1. layer of atomic H on the Ru(10-11) surface, 15.1 H atoms per nm²: r2SCAN+rVV10 on rescaled rev-vdW-DF2 geometries (remark: the same calculation in rev-vdW-DF2 missed its lab check on pure metals) E_ads per H atom (reference ½ H2 gas, exothermic < 0) -0.62 eV
2. adsorbed layer of atomic hydrogen on the Si-terminated PtSi(011) surface, b < a < c, 10.1 × 10¹⁴ cm⁻² H: r2SCAN+rVV10 on rescaled rev-vdW-DF2 geometries (remark: the same calculation in rev-vdW-DF2 missed its lab check on pure metals; metastable, as a structure with two adatoms bonded lies lower) E_ads per H atom (reference ½ H2 gas, exothermic < 0) -0.40 eV
3. a layer of atomic H on the Cu(100) surface, 15.4 H atoms/nm²: r2SCAN+rVV10 on rescaled rev-vdW-DF2 geometries (remark: the same calculation in rev-vdW-DF2 missed its lab check on pure metals) E_ads per H atom (reference ½ H2 gas, exothermic < 0) -0.15 eV
4. a layer of atomic H on the Rh(100) surface, 15.5 H atoms/nm²: r2SCAN+rVV10 on rescaled rev-vdW-DF2 geometries (remark: the same calculation in rev-vdW-DF2 missed its lab check on pure metals) E_ads per H atom (reference ½ H2 gas, exothermic < 0) -0.58 eV
5. a layer of atomic H on the stepped Ir(211) surface, 15.1 H atoms/nm²: r2SCAN+rVV10 on rescaled rev-vdW-DF2 geometries (remark: the same calculation in rev-vdW-DF2 missed its lab check on pure metals) E_ads per H atom (reference ½ H2 gas, exothermic < 0) -0.68 eV
6. layer of atomic H on the Ni-terminated δ-Ni2Si(100) surface, b < a < c, 9.6 × 10¹⁴ cm⁻² H: r2SCAN+rVV10 on rescaled rev-vdW-DF2 geometries (remark: the same calculation in rev-vdW-DF2 missed its lab check on pure metals; the clean slab may be magnetic; metastable, as a structure with two adatoms bonded lies lower) E_ads per H atom (reference ½ H2 gas, exothermic < 0) -0.34 eV